Computed values

Q: What does HSE06 on r²SCAN geometries give for BP (F-43m) with O on 3.12% of the P sites (1.3×10²¹ cm⁻³) (periodic array of neutral dopants, at the undoped r2SCAN lattice, site symmetry 3m, no spin-orbit coupling) (remark: not checked against measurements; one dopant per cell can't show mixed charge states)?
A: The number of free charge carriers in the host bands per impurity atom is 0.00.

Task: estimate the r2SCAN meta-GGA result for a Ga atom (bonded to 5 O; 3.50 Å from the defect) at an O vacancy with one H 3.0 Å away (charge -1; as H on metal; the missing O was bonded to 3 Ga; the metals nearest to the vacant site are Ga at 1.0 Å, Ga at 1.8 Å, Ga at 2.5 Å, Ga at 3.0 Å and Ga at 3.2 Å) in amorphous Ga2O3 (remark: not checked against measurements; a learned potential made the glass; metals trap two of the electrons; includes a lasting rearrangement of the glass; without the cell's charged background, about 0.2 eV higher per unit of positive charge; with the core hole its sign may differ).
Answer: initial-state gallium 1s core-electron binding energy minus its mean value in the film without defects -0.24 eV and initial-state contribution to the Ga 1s binding energy shift, referenced to the same atom with no defect present -0.15 eV

Task: estimate the r²SCAN with semicore states result for an O atom (bonded to 1 Ga and 2 Zn at 1.82 to 2.00 Å) in amorphous Ga-Zn oxide (Ga:Zn = 2:1) (defect-free, quenched sample 7) (remark: such values missed their lab check; a learned potential made the glass).
Answer: ¹⁷O quadrupolar coupling constant C_Q -3.69 MHz

Task: estimate the r2SCAN meta-GGA result for an iridium-on-silicon substitution in zinc blende GeSi (ordered alloy, total magnetic moment 1 μB for q = 0 and 0 μB for q = -1) (remark: the same atoms are lower as another defect; the spin is unsure; the carrier changes its orbital on the way; from an extrapolated curve; such barriers missed their lab check, and real ones can be far lower).
Answer: classical activation energy for hole capture at charge -1, from the CC diagram 0.61 eV

Q: What does ωB97X-D3(BJ) give for the reactant complex of the gas-phase oxidative addition Ir(C2H4)(acac) + HI → IrH(C2H4)(acac)I (singlet; acac: acetylacetonate)?
A: The I–H separation for the bond that undergoes scission in the reaction is 1.62 Å, the I–H Mayer BO (bond cleaved in the reaction) is 0.93, the Ir–I distance (bond formed in the reaction) is 2.54 Å, the Ir–I Mayer BO (bond made in the reaction) is 0.73, the Ir–H distance (bond formed in the reaction) is 3.33 Å and the Ir–H Mayer BO (bond made in the reaction) is 0.03.

Q: What does PBEsol on r²SCAN geometries give for Sc impurity in WN (tungsten mononitride) (Pm-3m) (chemical potentials bounded by the elemental phases or spontaneous vacancy formation, competing compounds not considered) (remark: not checked against measurements; this route is in doubt)?
A: The equilibrium activation energy for diffusion by the interstitial mechanism, relative to its most stable site (W-rich limit) is 7.37 eV and the equilibrium activation energy for diffusion by the interstitial mechanism, relative to its most stable site (N-rich limit) is 7.37 eV.

Task: estimate the DD-r²SCAN result for a hafnium-on-germanium substitution paired with an interstitial hydrogen atom in α-quartz germanium(IV) oxide (P3121) (global-minimum configuration found for each charge state) (remark: not checked against measurements).
Answer: relaxation volume in charge state +1 with the Fermi level at the valence band maximum 13.6 Å³, relaxation volume ΔV_rel of the +1 charge state, Fermi energy at the conduction band edge 21.2 Å³, dE_f/dε_∥ ((001) biaxial strain, tension positive, charge state +1, EF = E_VBM) -49 meV/%, strain sensitivity of the defect formation energy under [100] uniaxial tensile stress, signed minimum over orientations (q = +1, Fermi level at VBM) -48 meV/% and maximum strain derivative of the defect formation energy over orientations, uniaxial tension along [100], charge state +1, Fermi level at the VBM 12 meV/%

Q: What does ωB97M-V/SMD//B3LYP-D4 give for the intermediate in the aqueous cleavage of the Si-C bond of Si(OSiH3)2(OH)-CH3 (a cluster model of a low-k organosilicate) by HF with H3O⁺ (3 further explicit waters, etchant at 1 mol/L, its parts already together, associative path; at this point: adduct)?
A: The Si-C Wiberg bond order (bond to the leaving group) is 0.81, the IAO partial charge of the central Si is 1.82 e, the IAO-derived partial atomic charge on the C being displaced is -0.92 e and the Wiberg bond order (WBO) of the new silicon–fluorine bond is 0.50.

Q: What does r2SCAN meta-GGA give for an O atom (bonded to 1 In and 2 Ga; 3.08 Å from the defect) at an O vacancy holding one H (charge +1; as H on metal; the missing O was bonded to 2 Ga; nearest metals Ga at 1.8 Å, Ga at 2.0 Å, Ga at 2.7 Å, In at 3.3 Å and In at 3.6 Å) in amorphous In-Ga-O with In:Ga = 1:2 (remark: such values missed their lab check; a learned potential made the glass)?
A: The ¹⁷O quadrupolar coupling constant C_Q is 5.31 MHz and the asymmetry parameter η of the electric field gradient tensor is 0.43.

Q: What does HSE06-D3(BJ)//r²SCAN+rVV10 with a ωB97M-V cluster correction give for the etch step (*C)2(*CH)CH + HCl(g) → (*C)2(*CH)CCl + H2(g) (HCl replacing H) on diamond(100)-(2×1), with one H on each dimer atom (1.01 nm² cell) (remark: r2SCAN+rVV10 missed its lab check on barriers)?
A: The energy barrier from the adsorbed reactants to the transition state is 3.60 eV, the energy of the transition state with respect to the infinitely separated reactants is 3.46 eV, the reverse activation barrier with respect to the adsorbed final state is 2.89 eV and the overall activation barrier including desorption (largest uphill energy difference from any state to a later one) is 3.60 eV.

Task: estimate the r²SCAN+rVV10 result for wurtzite ZnO containing 25 at.% calcium relative to total cations ((0001) film, +2% biaxial strain, one Zn36Ca12O48 SQS, lowest-barrier unconstrained switching path found, 48 f.u.).
Answer: V‡ per cation site 25.79 Å³, c/a at the transition state 1.466 and computed Eg (at the transition state) 1.9 eV

Task: estimate the RPBE on r²SCAN geometries result for one impact of a neutral 25 eV H atom on rearranged amorphous SiO2 with F (0 K slab, normal-incidence trajectory whose line lies 0.56 Å from F 1.4 Å under the top and 0.92 Å from Si 2.3 Å under the top, taken at the projectile's force maximum) (remark: not checked against measurements; one trajectory, not a mean; a learned potential made the glass).
Answer: potential energy U, with U = 0 for the slab at rest and the projectile infinitely far away 20.12 eV